Computed values

## low-density non-crystalline InGaZnO4 (mass density 5.53 g/cm³), O atom (bonded to 2 In and 1 Zn; 3.57 Å from the defect) at an O vacancy (charge 0; the missing O was bonded to 2 Ga and 3 Zn; nearest metals Zn at 1.7 Å, Ga at 1.7 Å, Ga at 2.3 Å, Zn at 2.4 Å and Zn at 2.5 Å)
r2SCAN meta-GGA results
remark: such values missed their lab check; a learned potential made the glass
C_Q(¹⁷O): 5.15 MHz
electric field gradient asymmetry parameter: 0.41